Calculated properties

According to scalar-relativistic r2SCAN, an isolated pair of neutral Zn and Cs atoms (lowest electronic state found) has a highest occupied orbital energy (0.7 Å apart) of -2.75 eV, a highest occupied orbital energy (0.8 Å apart) of -2.45 eV, a highest occupied orbital energy (0.9 Å apart) of -2.43 eV, a highest occupied orbital energy (1 Å apart) of -2.49 eV, a highest occupied orbital energy (1.1 Å apart) of -2.57 eV and a highest occupied orbital energy (1.2 Å apart) of -2.61 eV.
According to scalar-relativistic r2SCAN, an isolated pair of neutral Kr and Nb atoms (lowest electronic state found) has a highest occupied orbital energy (2.2 Å apart) of -3.18 eV, a highest occupied orbital energy (2.4 Å apart) of -3.19 eV, a highest occupied orbital energy (2.6 Å apart) of -3.25 eV and a highest occupied orbital energy (2.8 Å apart) of -3.33 eV.
At the scalar-relativistic r2SCAN level, a single gas-phase pair of neutral C and Nb atoms (lowest electronic state found) shows a highest occupied orbital energy (0.9 Å apart) of -2.80 eV, a highest occupied orbital energy (1 Å apart) of -3.36 eV, a highest occupied orbital energy (1.1 Å apart) of -3.11 eV, a highest occupied orbital energy (1.2 Å apart) of -3.11 eV, a highest occupied orbital energy (1.3 Å apart) of -3.26 eV and a highest occupied orbital energy (1.4 Å apart) of -3.50 eV.
According to scalar-relativistic r2SCAN, a single gas-phase pair of neutral Sc and Zr atoms (lowest electronic state found) has a highest occupied orbital energy (2 Å apart) of -3.17 eV and a highest occupied orbital energy (2.2 Å apart) of -3.16 eV.